MgPd3P16F48 in F-43m, No. 216 by HSE -> calculated band gap 0.0 eV
ZnGaPS in R3m, No. 160, (11-20) face by r2SCAN+rVV10 -> surface energy 0.9 J/m²
PrPt2Si in Pnma, No. 62, (211) face by r²SCAN -> surface energy 1.1 J/m²
ZrOsAs in F-43m, No. 216 by r²SCAN -> magnetic moment 0.0 μB per atom
Ca7Ti8SnO24 in I-4m2, (211) surface by r²SCAN -> surface energy 1.1 J/m²
TiP2Se6 in R3 by r2SCAN+rVV10 -> volume 26 Å³ per atom
NdAg6Zn6 in Immm, No. 71 by RPBE (remark: −0.28 eV and +0.22 eV on other faces) -> adsorption energy of O by RPBE -0.60 eV
NbIr in Pmma, No. 51, (100) face by r²SCAN (remark: on (100), with the saddle 0.75 eV below the gas) -> barrier to splitting gaseous H2O in r2SCAN 0.00 eV
TbFe2Al in P-3m1, (10-10) surface by r²SCAN -> surface energy 1.4 J/m²
Tl3(CO3)F in P63/m, No. 176 by r2SCAN+rVV10 -> density 8.17 g/cm³, energy above competing phases 3 meV/atom, cohesive energy 4.43 eV/atom
K2CuTaO4 in P4/mmm, (210) surface by r²SCAN -> surface energy 0.8 J/m²
Ho8CoCu8Pb7 in Fmm2, No. 42 by r²SCAN -> formation energy -0.4 eV per atom
NbV15Si8O56 in R3, No. 146 by r²SCAN -> formation energy -2.6 eV per atom
hafnium zirconate (HfZrO4) in P-4m2, No. 115, hafnium-site bismuth (Bi_Hf) by the study of a defect (r2SCAN, against HSE06's band edges) -> defect's formation energy in mid-gap, under the growth that favours it 0.34 eV
RbZnScTe3 in Cmcm by r2SCAN+rVV10 -> volume 32 Å³ per atom
Rb2BaTa2O7 in I4/mmm, No. 139 by r²SCAN -> volume 15 Å³ per atom